| formula | symmetry | system | method | remark | result | measured |
|---|---|---|---|---|---|---|
| GaAlN2 | - | (11-20)-oriented slab, ~8 Å thick, outermost Ga replaced by In | LDA | - | ionization potential (IP) 5.52 eV | - |
| MoRu3 | P63/mmc | (0001) surface, 10.7 Å film | LDA | - | density of states N(E) averaged over approximately E_F ± 0.2 eV 0.933 states/eV per atom | - |
| MgZn2Se3 | P3m1 | - | HSE06@PBE | - | theoretical width of the largest electronic gap close to E_F 2.520 eV; theoretical energy separation between the highest filled and lowest empty states 2.520 eV | - |
| sulvanite Cu3NbSe4 | - | Hf atom occupying a Nb lattice site (Hf_Nb), 1 out of 4 | r2SCAN | - | cell length a 5.678 Å; average distance from the impurity site to the 4 nearest atoms 2.513 Å; change in average atomic volume 0.682 % | - |
| W2Mo2SeS7 | Cm | neutral S vacancy (site 1 of 7), 24-atom cell | PBE+D3(BJ) | - | theoretical width of the largest electronic gap close to E_F 0.484 eV; theoretical energy separation between the highest filled and lowest empty states 0.484 eV | - |
| TiNbRu2 | Fm-3m | - | PBEsol | doubtful | density of states N(E) averaged over approximately E_F ± 0.2 eV 0.838 states/eV per atom | - |
| Hf2Sn2Se3S5 | Cm | 2D sheet, 2 ML | rVV10 | doubtful | WF 6.31 eV | - |
| CoAgAs2 | P-3m1 | - | PBE | - | density of states N(E) averaged over approximately E_F ± 0.2 eV 0.683 states/eV per atom; mean carrier speed at the Fermi energy 3.942 10⁵ m/s | - |
| WMoN2 | P3m1 | Ti atom occupying a Mo lattice site (Ti_Mo) (site 2 of 2), 1 out of 8 | PBEsol | - | cell length a 2.835 Å; c 11.38 Å; average distance from the impurity site to the 6 nearest atoms 2.183 Å; change in average atomic volume -0.291 % | - |
| H2NiO2 | P-3m1 | sheet, 3 layers | rev-vdW-DF2 | - | electron affinity 1.74 eV | - |
| ZnO | - | Mg atom occupying a Zn lattice site (Mg_Zn), 1 out of 18 | PBEsol | - | theoretical width of the largest electronic gap close to E_F 0.811 eV; theoretical energy separation between the highest filled and lowest empty states 0.811 eV | undoped ZnO (wurtzite, P63mc): band gap = 3.37 eV |
| (100)-oriented K5Sr2As3 surface | I4/mmm | slab thickness = 5.4 Å | PET-OMat-S+D3(BJ) (machine-learned potential) | - | γ_surf 0.38 J m⁻² | - |
| (10-10)-oriented Cd3Hg3S3TeSe2 surface | P31m | slab thickness = 6.4 Å | PBE | doubtful: it includes the strain energy of another functional's geometry | γ_surf 0.18 J m⁻² | - |
| (100)-oriented TiSi surface | Cmmm | slab thickness = 9.1 Å | r2SCAN | - | density of states N(E) averaged over approximately E_F ± 0.2 eV 0.758 states/eV per atom | - |
| HfZr2S6 | - | neutral Zr vacancy in a sheet, 27-atom cell | HSE06 | doubtful | ionization potential (IP) 7.07 eV | - |
| bcc Fe | - | Mo substitutional (Mo_Fe), 1 out of 32 | LDA | - | substitution energy 0.12 eV | - |
| Sc3InAlN5 | R3m | O atom occupying a N lattice site (O_N) (site 5 of 5), doped with 20% oxygen | PBEsol | - | cell length a 3.120 Å; c 40.20 Å; average distance from the impurity site to the 6 nearest atoms 2.372 Å; change in average atomic volume 3.593 % | - |
| IrSbS | Pmn21 | (100) surface, 7.7 Å film | HSE06 | doubtful: the step to a band edge, which was taken from another method's bands, may not hold here | theoretical bandgap 0.29 eV | - |
| MgCd2ZnTe4 | Cm | (010) surface, 11.5 Å film | PBE | - | electron affinity 3.81 eV | - |
| WS2 | P63/mmc | sheet, 1 layer | PBE+D3(BJ) | - | theoretical smallest valence-to-conduction band gap at the same k-point 1.927 eV | bulk WS2 (P63/mmc): smallest direct gap = 1.98 eV (300 K, A exciton transition energy, exciton binding not added) |
| SrAg2AlSb | I4mm | La substituting for Sr, 1 in 5 | LDA | - | cell length a 4.416 Å; c 11.35 Å; average distance from the impurity site to the 16 nearest atoms 3.487 Å; change in average atomic volume -0.684 % | - |
| (11-20)-oriented AgCrS2 surface | R3m | slab thickness = 3.5 Å | LDA | doubtful: it includes the strain energy of another functional's geometry | γ_surf 0.72 J m⁻² | - |
| (001)-oriented C54-TiSi2 surface | - | slab thickness = 4.3 Å | PBEsol | - | WF 3.78 eV | TiSi2 (Fddd): work function = 4 eV |
| NbMoS3Se | - | Cl atom occupying a S lattice site (Cl_S) (site 1 of 3) in a sheet, doped with 16.7% chlorine | r2SCAN | - | WF 5.70 eV | - |